PET-OMAD-S (machine-learned potential) predicts that TlInSeTe (Ima2, orthorhombic) (-2% equibiaxial strain in (010)) has a strain energy of 4.199 meV atom⁻¹ and a ⟨σ_∥⟩ (tension positive) of -1.166 GPa.

GGA-PBEsol gives Cs4SnS4 (P-43m, cubic) (+2.4% equibiaxial strain in (001)) a strain energy of 3.242 meV atom⁻¹ and a ⟨σ_∥⟩ (tension positive) of 0.576 GPa.

MACE-MPA-0 (machine-learned potential) gives eta-AuSn4 (Ccce) (+1% biaxial strain in the (001) plane, other dimensions held) a strain energy of 1.814 meV atom⁻¹ and a ⟨σ_∥⟩ (tension positive) of 1.074 GPa.

SevenNet-l3i5+D3(BJ) (machine-learned potential) predicts that WMoS2Se2 (Pm, monoclinic) (-1.5% equibiaxial strain in (001)) has a strain energy of 6.161 meV atom⁻¹ and a ⟨σ_∥⟩ (tension positive) of -3.698 GPa.

GGA-PBEsol predicts that ordered GaP0.5As0.5 (Cm, monoclinic) (+1.2% equibiaxial strain in (010)) has a strain energy of 2.869 meV atom⁻¹ and a ⟨σ_∥⟩ (tension positive) of 1.894 GPa.

SevenNet-l3i5 (machine-learned potential) predicts that L12 CuPt3 (Pm-3m) (+3.6% shear strain between [110] and [001]) has a strain energy of 5.412 meV atom⁻¹ and a shear stress τ of 3.242 GPa.

Vashishta (force field) predicts that SiO2 (I-4m2, tetragonal) (+0.75% equibiaxial strain in (100)) has a strain energy of 0.354 meV atom⁻¹ and a ⟨σ_∥⟩ (tension positive) of 0.358 GPa.

r²SCAN+D3(BJ) predicts that tetragonal Sr2MgMoO6 (-2.4% uniaxial deformation along [100]) has a strain energy of 4.934 meV atom⁻¹ and a uniaxial stress (+ tensile, − compressive) of -5.479 GPa.

r²SCAN gives In3GaTe2Se2 (F222, orthorhombic) (ε = +2% along [001], all other strain components zero) a strain energy of 1.255 meV atom⁻¹ and a uniaxial stress (+ tensile, − compressive) of 0.711 GPa.

PET-OMat-S (machine-learned potential) predicts that WFeCu2Sb2 (P4mm, tetragonal) (+1.5% uniaxial deformation along [110]) has a strain energy of 1.719 meV atom⁻¹ and a uniaxial stress (+ tensile, − compressive) of 2.238 GPa.

GGA-PBE predicts that In2GaAsSb2 (P3m1, trigonal) (-1% uniaxial deformation along [1-100]) has a strain energy of 0.445 meV atom⁻¹ and a uniaxial stress (+ tensile, − compressive) of -0.530 GPa.

MACE-MPA-0 (machine-learned potential) gives Hf4Ti4Si5 (Cmmm, orthorhombic) (-1.5% equibiaxial strain in (001)) (remark: doubtful: it relaxed to a cell whose proportions differ from the given one's by over 8%) a strain energy of 1.632 meV atom⁻¹ and a ⟨σ_∥⟩ (tension positive) of -0.987 GPa.

GGA-PBE gives ordered Ga0.5Al0.5As (C222, orthorhombic) (-1.5% equibiaxial strain in (010)) a strain energy of 3.746 meV atom⁻¹ and a ⟨σ_∥⟩ (tension positive) of -1.678 GPa.

GGA-PBEsol gives Ag5PS4Cl2 (Amm2, orthorhombic) (+2.25% shear, axes [001] and [100]) a strain energy of 0.420 meV atom⁻¹ and a shear stress τ of 0.296 GPa.

PET-OMat-S+D3(BJ) (machine-learned potential) predicts that ordered Sc0.5In0.5N (R-3m, rhombohedral) (+1.6% equibiaxial strain in (0001)) has a strain energy of 7.554 meV atom⁻¹ and a ⟨σ_∥⟩ (tension positive) of 6.256 GPa.

SCAN predicts that In2GaAlN4 (P3m1, trigonal) (+1.5% equibiaxial strain in (11-20)) has a strain energy of 5.554 meV atom⁻¹ and a ⟨σ_∥⟩ (tension positive) of 4.697 GPa.